interstitial O near the interface of amorphous ZrO2 on amorphous Al2O3, 0.9 Å into the amorphous Al2O3 from interface 1, bonded to 2 Al + 1 Zr at charge +2, bonded to 3 Al at charge -2
functional: DFT-r2SCAN
remark: one site in one model; a metastable level in HSE06; the defect moves or rebonds away from this site; not converged with the cell's size; the same calculation in HSE06 missed its lab check
transition level above valence band of amorphous ZrO2 (+2/+1): 0.54 eV
transition level above valence band of amorphous ZrO2 (+1/0): 0.38 eV

amorphous Ga-Zn oxide (Ga:Zn = 2:1), Ga atom (with a share of the trapped electrons; neighbours O at 1.93, 1.94 and 1.96 Å; nearest metal Ga at 2.58 Å; 3.93 Å from the defect) at interstitial H (charge -1; as a hydroxyl; nearest metals Ga at 2.5 Å, Zn at 2.5 Å, Zn at 2.5 Å, Ga at 3.0 Å and Ga at 3.0 Å)
functional: DFT-r2SCAN
remark: such values missed their lab check; a learned potential made the glass; metals trap two of the electrons; includes a lasting rearrangement of the glass
quadrupole coupling C_Q of ⁷¹Ga: -27.6 MHz
field-gradient asymmetry η: 0.32

amorphous InZnO_x (In/Zn = 5/1), O atom (bonded to 2 In and 2 Zn; 3.16 Å from the defect) at an O vacancy with one H 3.7 Å away (charge -1; as H on metal; the missing O was bonded to 3 In; the metals nearest to the vacant site are In at 1.9 Å, In at 2.0 Å, In at 2.4 Å, In at 2.7 Å and Zn at 4.0 Å)
functional: DFT-r2SCAN
remark: not checked against measurements; a learned potential made the glass; the structure isn't a minimum in HSE06; it may ionize in a larger cell; metals trap two of the electrons, and in HSE06 such forms are almost never as stable as charge +1; without the cell's charged background, about 0.2 eV higher per unit of positive charge; with the core hole its sign may differ
initial-state O 1s binding-energy shift (relative to its element's mean in the defect-free film): 0.15 eV
initial-state O 1s binding-energy shift (relative to the same atom without the defect): -0.06 eV

loss of H⁺ from the neutral complex [Cu(CH2N5)2(H2O)3] to give [Cu(CH2N5)2(OH)(H2O)2]⁻ in water, ligand, in any protonation state: 5-aminotetrazolate
functional: r2SCAN-D4/SMD//B3LYP-D4 with 12 explicit outer waters
remark: the same calculation in ωB97M-V/SMD missed its lab check; the method's mean absolute error on like measurements is 2.6 log units
pKa at 25 °C: 4.7